First-principles data

Formula; Space group; System; Method; Density of electronic states g(E) within roughly 0.2 eV on either side of the Fermi level [states/eV per atom]
Rh2ZnGe; P4/mmm; (110) surface, 4.2 Å film; PBEsol; 0.673
NiSiP2; P3m1; (11-20) face, 8.6 Å film; HSE03; 0.259
Nb2Ti; I4/mmm; (1 0 1) face, 12.4 Å film; HSE06; 0.893
Ag2GeS3; Imm2; -; OFR2; 0.046